polar orthorhombic (Pca21) ZrO2 with Ge on 3.12% of the cation sites, stress-free, one quasi-random Zr31GeO64 cell, single domain, axis 1 the long one and 3 along the polarization as counted from fluorite
functional: DFT (LDA)
remark: not checked against measurements
elastic stiffness C<sub>44</sub>: 83 GPa
elastic stiffness C<sub>55</sub>: 86 GPa
elastic stiffness C<sub>66</sub>: 123 GPa

polar orthorhombic (Pca21) ZrO2 with La on 6.25% of the cation sites and Ta on 6.25% of the cation sites, stress-free, one quasi-random Zr28La2Ta2O64 cell, single domain, axis 1 the long one and 3 along the polarization as counted from fluorite
functional: r2SCAN+rVV10
remark: not checked against measurements
elastic stiffness C<sub>44</sub>: 83 GPa
elastic stiffness C<sub>55</sub>: 81 GPa
elastic stiffness C<sub>66</sub>: 116 GPa

polar orthorhombic (Pca21) ZrO2 with Gd on 6.25% of the cation sites and compensating vacancies on 1.56% of the O sites, (111) film at 0% biaxial strain, one quasi-random Zr30Gd2O63 cell, single domain, axis 1 the long one and 3 along the polarization as counted from fluorite
functional: DFT (LDA)
remark: not checked against measurements
elastic stiffness C<sub>44</sub>: 72 GPa
elastic stiffness C<sub>55</sub>: 76 GPa
elastic stiffness C<sub>66</sub>: 112 GPa

polar orthorhombic (Pca21) HfO2 with Ba on 3.12% of the cation sites and compensating vacancies on 1.56% of the O sites, (001) film at -3% biaxial strain, one quasi-random Hf31BaO63 cell, single domain, axis 1 the long one and 3 along the polarization as counted from fluorite
functional: DFT-PBEsol
remark: not checked against measurements
elastic stiffness C<sub>44</sub>: 93 GPa
elastic stiffness C<sub>55</sub>: 100 GPa
elastic stiffness C<sub>66</sub>: 142 GPa